AgCl (P63/mmc) by PBEsol+D3(BJ) => lowest optical phonon frequency at Γ (imaginary shown as negative) -45.26 cm^-1